Computed values

We ran r2SCAN meta-GGA on a Pb-on-Ga substitution in Pd<sub>7</sub>GaAs<sub>2</sub> [I4/mmm] (1 out of 5) and found that its DOS within ~0.4 eV of E<sub>F</sub> is 0.370 states/eV per atom.

We ran DFT (PBEsol) on Mg<sub>4</sub>RuRhIrAu [P2/m] and found that its DOS within ~0.4 eV of E<sub>F</sub> is 0.764 states/eV per atom and its mixing enthalpy with respect to R-3m Mg<sub>4</sub>Rh<sub>2</sub>IrAu and R-3m Mg<sub>4</sub>Ru<sub>2</sub>IrAu is 2.604 meV atom⁻¹.